tetragonal RhFeZr2 in P4/mmm, No. 123
functional: r2SCAN meta-GGA
K_0: 150 GPa

cubic Ti4Ag3LaO12 in Im-3, No. 204
functional: r2SCAN meta-GGA
main component V_zz of the EFG tensor at Ag: 1.77 ×10²¹ V/m²
EFG asymmetry parameter η at the Ag site: 0.79
main component V_zz of the EFG tensor at La: 0.00 ×10²¹ V/m²
main component V_zz of the EFG tensor at Ti: -1.70 ×10²¹ V/m²
EFG asymmetry parameter η at the Ti site: 0.00
abs(C_Q) for Ti: 10.2 MHz